First-principles data

Compound	System	Method	Remark	Result
SiH(CH3)3 adsorbed on the Mo(110) surface precovered with 2.9 × 10^14 (CH3)3CN/cm²	in-plane cell area 1.75 nm²	RPBE//rev-vdW-DF2	the same calculation in rev-vdW-DF2 missed its lab check on clean surfaces	adsorption energy E_ads (negative = bound) 0.43 eV
Hf(CH3O)(MeCp)2(CH3) adsorbed on Si-terminated HfSi(210) (axes b < c < a)	-	rev-vdW-DF2	this method missed its lab check	adsorption energy E_ads (negative = bound) -1.90 eV; formation energy w.r.t. Hf(s) + CH4(g) + H2O(g) + H2(g) 9.38 eV
Ni(iPr-dad)2 adsorbed on Al/Ni-terminated NiAl(110) precovered with 8.5 H per nm²	1.64 nm² cell, iPr-dad: 1,4-diisopropyl-1,4-diazabutadiene	r2SCAN+rVV10//rev-vdW-DF2	the same calculation in rev-vdW-DF2 missed its lab check on clean surfaces	adsorption energy E_ads (negative = bound) -1.01 eV; change in adsorption energy relative to the clean surface (positive = weaker binding) 0.21 eV
CF3CHCHC(CF3)O adsorbed on Al/Cu-terminated θ-CuAl2(101)	-	optB88-vdW//rev-vdW-DF2	the same calculation in rev-vdW-DF2 missed its lab check; the surface itself rearranges	adsorption energy E_ads (negative = bound) -2.42 eV; E_f (vs. H2O(g), CH4(g), HF(g), H2(g)) 6.96 eV
Ru(EtCp)2 adsorbed on hydroxylated monoclinic HfO2(001), with 7.6 bridging OH per nm²	undissociated, 0.95 molecules/nm²	RPBE-D3//r2SCAN+rVV10	not checked against measurements	adsorption energy (negative if bound) -1.10 eV
SiMe3Cl adsorbed on amorphous Si3N4 with 4.3 F and 4.3 NH per nm²	coverage 0.86 per nm², intact	HSE06-D3//r2SCAN+rVV10	not checked against measurements; one small patch, and a learned potential made the glass; the surface is metastable, as it has a lower form	adsorption energy (negative if bound) -0.73 eV
Al(CH3)3 adsorbed on the Al-terminated Al3Ti(110) surface pre-covered by 10.0 Cl nm⁻²	in-plane cell area 1.4 nm²	optB88-vdW//rev-vdW-DF2	the same calculation in rev-vdW-DF2 missed its lab check on clean surfaces; the surface itself rearranges; the layer has a lower arrangement that the search missed; may include a further rebuilding of the surface	adsorption energy E_ads (negative = bound) -0.72 eV
HI adsorbed on Ir(111) precovered with 1.9 hfac per nm²	1.61 nm² cell, hfac: hexafluoroacetylacetonate	RPBE//rev-vdW-DF2	the same calculation in rev-vdW-DF2 missed its lab check on clean surfaces	adsorption energy E_ads (negative = bound) 0.04 eV
dicobalt hexacarbonyl tert-butylacetylene adsorbed on clean W(110)	undissociated, 0.67 molecules/nm²	r2SCAN+rVV10	this method missed its lab check; partly dissociated, with a bond stretched by over 18%	adsorption energy (negative if bound) -9.57 eV
EtOH adsorbed on AlN(0001), with OH on three in four of the top Al atoms and H2O on the rest	undissociated, 1.00 molecules/nm²	ωB97M-V//r2SCAN+rVV10	not checked against measurements; the slab has an unscreened polarization field; the surface is metastable, as it has a lower form	adsorption energy (negative if bound) -0.72 eV
H2 adsorbed on Ru(10-15) precovered with 2.4 Me-amd per nm²	1.69 nm² cell, Me-amd: N,N'-dimethylacetamidinate	RPBE//rev-vdW-DF2	the same calculation in rev-vdW-DF2 missed its lab check on clean surfaces; an adsorbed state may be short-lived; it may split as it lands	adsorption energy E_ads (negative = bound) -0.11 eV
CH2CCH2 on Si-terminated NiSi2(111) with 2.6 preadsorbed Si atoms per nm²	in-plane cell area 1.15 nm²	rev-vdW-DF2	this method missed its lab check on clean surfaces; the surface itself rearranges	adsorption energy E_ads (negative = bound) -2.03 eV; change in adsorption energy relative to the clean surface (positive = weaker binding) 0.02 eV
Al(CH3)2Cl adsorbed on Al-terminated RuAl(100) precovered with 6.5 CH3 per nm²	1.07 nm² cell	RPBE//rev-vdW-DF2	the same calculation in rev-vdW-DF2 missed its lab check on clean surfaces; an adsorbed state may be short-lived	adsorption energy E_ads (negative = bound) 0.14 eV
HCHO(ad) on a Rh(111) slab preloaded with 1.9 acac ligands per nm²	1.57 nm² cell, acac: acetylacetonate	r2SCAN+rVV10//rev-vdW-DF2	the same calculation in rev-vdW-DF2 missed its lab check on clean surfaces; the slab's lower magnetic state isn't used	adsorption energy E_ads (negative = bound) -1.36 eV
C6H6_ad on the Si-terminated (112) facet of tetragonal WSi2 in the presence of 14.5 preadsorbed silicon atoms per nm²	in-plane cell area 1.24 nm²	rev-vdW-DF2	this method missed its lab check on clean surfaces; the layer rearranges into a lower form than its reference; an adsorbed state may be short-lived; the search may have missed a lower arrangement of the layer	adsorption energy E_ads (negative = bound) -0.93 eV; change in adsorption energy relative to the clean surface (positive = weaker binding) 0.07 eV
Zr(NEtMe)4 adsorbed on GaN(0001), with OH on three in four of the top Ga atoms and H2O on the rest	undissociated, 0.95 molecules/nm²	RPBE-D3//r2SCAN+rVV10	not checked against measurements; the slab has an unscreened polarization field; the surface is metastable, as it has a lower form; at best metastable, as a reacted form is lower in r2SCAN+rVV10	adsorption energy (negative if bound) -0.77 eV
SiCl4 adsorbed on the Si-terminated Mo3Si(110) surface pre-covered by 8.9 O nm⁻²	in-plane cell area 1.35 nm²	optB88-vdW//rev-vdW-DF2	the same calculation in rev-vdW-DF2 missed its lab check on clean surfaces; the layer has a lower arrangement that the search missed	adsorption energy E_ads (negative = bound) -0.62 eV; change in adsorption energy relative to the clean surface (positive = weaker binding) -0.08 eV
PF3 adsorbed on Ni/Si-terminated NiSi(010) (axes b < a < c)	-	RPBE//rev-vdW-DF2	the same calculation in rev-vdW-DF2 missed its lab check	adsorption energy E_ads (negative = bound) -0.49 eV; formation energy taking HF(g), PH3(g) and H2(g) as reference states -1.51 eV
Al(MeCp)Cl2 adsorbed on Al-terminated D023-ZrAl3(110)	-	RPBE//rev-vdW-DF2	the same calculation in rev-vdW-DF2 missed its lab check	adsorption energy E_ads (negative = bound) -1.01 eV; formation energy w.r.t. Al(s) + CH4(g) + HCl(g) + H2(g) 4.07 eV
SiH2Cl2 adsorbed on fluorinated monoclinic ZrO2(001) with 7.5 bridging F per nm²	undissociated, 0.93 molecules/nm²	HSE06-D3//r2SCAN+rVV10	not checked against measurements; at best metastable, as a reacted form is lower in r2SCAN+rVV10	adsorption energy (negative if bound) -0.76 eV
SiMe3Cl adsorbed on fluorinated bixbyite Y2O3(111), with 9.3 F per nm²	undissociated, 0.52 molecules/nm²	ωB97M-V//r2SCAN+rVV10	not checked against measurements; one of several forms of this termination; at best metastable, as a reacted form is lower in r2SCAN+rVV10	adsorption energy (negative if bound) -0.64 eV
SiH2(NEt2)2 adsorbed on bare bixbyite In2O3(111)	undissociated, 0.56 molecules/nm²	ωB97M-V//r2SCAN+rVV10	not checked against measurements; at best metastable, as a reacted form is lower in r2SCAN+rVV10	adsorption energy (negative if bound) -2.27 eV
ZrCl4 on clean GaP(110)	undissociated, 0.80 molecules/nm²	HSE06-D3//r2SCAN+rVV10	the same calculation in r2SCAN+rVV10 missed its lab check	adsorption energy (negative if bound) -1.85 eV
SiH3Cl adsorbed on Co/Si-terminated CoSi(100) precovered with 1.3 iPr-amd per nm²	1.56 nm² cell, iPr-amd: N,N'-diisopropylacetamidinate	optB88-vdW//rev-vdW-DF2	the same calculation in rev-vdW-DF2 missed its lab check on clean surfaces; it may split as it lands	adsorption energy E_ads (negative = bound) -1.63 eV
atomic N adsorbed on hydroxylated α-Al2O3(1-102), with 4.1 terminal OH and 4.1 bridging OH per nm²	areal density of adsorbates: 0.82 nm⁻²	rev-vdW-DF2//r2SCAN+rVV10	not checked against measurements; at best metastable, as a reacted form is lower in r2SCAN+rVV10; a bond of the surface opens	adsorption energy (negative if bound) -1.44 eV; energy of adsorption from half an isolated N2 molecule 3.71 eV
atomic I adsorbed on Si-terminated CoSi2(111) precovered with 0.7 iPr-dad per nm²	1.49 nm² cell, iPr-dad: 1,4-diisopropyl-1,4-diazabutadiene	r2SCAN+rVV10//rev-vdW-DF2	the same calculation in rev-vdW-DF2 missed its lab check on clean surfaces	adsorption energy E_ads (negative = bound) -2.73 eV
SiH4 adsorbed on the Si-terminated TaSi2(10-12) surface pre-covered by 7.9 Br nm⁻²	in-plane cell area 1.53 nm²	optB88-vdW//rev-vdW-DF2	the same calculation in rev-vdW-DF2 missed its lab check on clean surfaces; the surface itself rearranges; it may split as it lands; the layer has a lower arrangement that the search missed; may include a further rebuilding of the surface	adsorption energy E_ads (negative = bound) -0.28 eV
CoCp2 adsorbed on fluorinated rutile TiO2(110), with 5.2 terminal F and 5.2 bridging F per nm²	undissociated, 0.87 molecules/nm²	rev-vdW-DF2//r2SCAN+rVV10	not checked against measurements; a self-trapped state could be lower; the gap nearly closes, so it's sensitive to the cell and method; depends on the slab's thickness; the surface is metastable, as it has a lower form	adsorption energy (negative if bound) -2.73 eV
ZrCp(NMe2)3 adsorbed on Si0.5Ge0.5(100), with OH on each dimer's Si and H on its Ge, on alternate sides of the row	undissociated, 0.82 molecules/nm²	rev-vdW-DF2//r2SCAN+rVV10	not checked against measurements; one random arrangement of the alloy; at best metastable, as a reacted form is lower in r2SCAN+rVV10	adsorption energy (negative if bound) -0.89 eV
IrCl3 adsorbed on Si-terminated IrSi(011) (axes b < a < c) precovered with 7.6 CH3 per nm²	1.57 nm² cell	r2SCAN+rVV10//rev-vdW-DF2	the same calculation in rev-vdW-DF2 missed its lab check on clean surfaces; the layer rearranges into a higher form than its reference, and a lower one may exist; it may split as it lands	adsorption energy E_ads (negative = bound) -2.59 eV
SiHMe3 adsorbed on hydroxylated β-Ga2O3(010), with 5.8 terminal OH and 5.8 bridging OH per nm²	undissociated, 0.73 molecules/nm²	ωB97M-V//r2SCAN+rVV10	not checked against measurements	adsorption energy (negative if bound) -0.63 eV
CH3CH2CH2CH3* on Al-terminated Ni2Al3(10-11)	-	optB88-vdW//rev-vdW-DF2	the same calculation in rev-vdW-DF2 missed its lab check	adsorption energy E_ads (negative = bound) -0.47 eV; energy of formation from CH4(g) and H2(g) 1.49 eV